Crystal	Symmetry	System	Method	Remark	Isotropic hyperfine parameter a for ²⁷Al [MHz]	²⁷Al anisotropic hyperfine constant b (A∥ = a + 2b) [MHz]
theta-Al2O3	C2/m	vacant aluminum site (VAl), charge 0, spin 3/2, on the Al site with 4 O at a mean 1.77 Å, about C2 symmetry, nucleus: Al with 6 O at 1.86 to 2.03 Å, 4.35 Å from the atom with the most spin, mean of 2 alike	PBEsol on HSE06 geometries	the ground state is unsure; the isotropic part lacks core polarization	-3.36	0.26
wurtzite AlN	P63mc	P on N's site, charge +3, spin 1/2, about C1 symmetry, nucleus: Al with 3 N at 1.83 to 1.85 Å and 1 P at 2.51 Å, 2.51 Å from the atom with the most spin	DD-PBE0 on HSE06 geometries	a lower, rearranged state exists; the isotropic part lacks core polarization	-3.69	7.35
alpha-quartz SiO2	P3_221	vacancy–aluminum complex (VO–AlSi), charge 0, spin 1/2, about C1 symmetry, nucleus: Al with 3 O at 1.67 to 1.69 Å, part of the defect, 3.09 Å from the atom with the most spin	r²SCAN on HSE06 geometries	this charge is never the stable one; the isotropic part lacks core polarization	62.4	7.44